Computed values

Q: What does DFT-PBEsol give for IrAl3 (P63/mmc)?
A: The DOS near E_F (about ±0.4 eV) is 0.227 states/eV per atom.